Simulation summary

## monoclinic Hf2Zr4CO2 in C2/m
DFT (PBEsol) results
enthalpy of formation: -1.46 eV per atom

## orthorhombic Zn3Cd2S3Se2 in Immm
MACE-MPA-0 (machine-learned potential) results
enthalpy of formation: -0.45 eV per atom

## Ni2GeSi in P21/m
r2SCAN meta-GGA results
enthalpy of formation: -0.37 eV per atom

## monoclinic V2Pd5 in C2/c
r2SCAN meta-GGA results
enthalpy of formation: -0.23 eV per atom

## tetragonal Au5Sn4 in I4/m
HSE06 hybrid DFT results
remark: doubtful: it includes the strain energy of another functional's geometry
enthalpy of formation: -0.01 eV per atom

## tetragonal MgNbZn2 in P4/mmm
mBEEF results
remark: doubtful: it includes the strain energy of another functional's geometry
enthalpy of formation: -0.10 eV per atom

## YbZn11 in I41/amd
HSE06 hybrid DFT results
remark: doubtful: it includes the strain energy of another functional's geometry
enthalpy of formation: -0.16 eV per atom

## Ge2BiSbSe5 in Cm
DFT (PBEsol) results
enthalpy of formation: -0.24 eV per atom

## tetragonal Ba3Lu2O6 in I4/mmm
HSE06 hybrid DFT results
enthalpy of formation: -3.07 eV per atom

## orthorhombic Mg3SiS in Imma
r2SCAN meta-GGA results
enthalpy of formation: -0.54 eV per atom

## monoclinic Hf7TiC8 in C2/m
r2SCAN meta-GGA results
enthalpy of formation: -1.11 eV per atom

## MgHf4TiNi6 in Imm2
MACE-MPA-0 (machine-learned potential) results
enthalpy of formation: -0.42 eV per atom

## monoclinic SrMg2I6 in C2/m, isolated sheet, 1-layer slab
SevenNet-l3i5+D3(BJ) (machine-learned potential) results
enthalpy of formation: -1.49 eV per atom

## FeCoGaSi in F-43m
r2SCAN meta-GGA results
enthalpy of formation: -0.15 eV per atom

## rhombohedral KRbSn2S3 in R-3m
MACE-MPA-0 (machine-learned potential) results
enthalpy of formation: -0.73 eV per atom

## monoclinic Pb2MgCdSn2Se6 in C2
AM05+SOC results
remark: doubtful: it includes the strain energy of another functional's geometry
enthalpy of formation: -0.54 eV per atom